Computed values

When an In atom (neighbours O at 2.06, 2.12 and 2.12 Å; nearest metal Zn at 3.10 Å; 1.82 Å from the defect) with the most spin in its sphere at an O vacancy (charge +1; the missing O was bonded to 1 In, 1 Ga and 1 Zn; nearest metals In at 1.8 Å, Zn at 2.0 Å, Ga at 2.8 Å, In at 3.6 Å and Zn at 4.0 Å) in amorphous InGaZnO4 of low density (4.75 g/cm³) is calculated with DFT-r2SCAN (remark: not checked against measurements; a learned potential made the glass; this method's Ga and In couplings were 30 to 70% too small in two measured radicals; the isotropic part lacks core polarization; this form is never the stable one in HSE06), the isotropic ¹¹⁵In hyperfine coupling is 3997 MHz, the principal ¹¹⁵In hyperfine value (smallest in size) is 3889 MHz, the principal ¹¹⁵In hyperfine value (middle in size) is 3891 MHz and the principal ¹¹⁵In hyperfine value (largest in size) is 4209 MHz.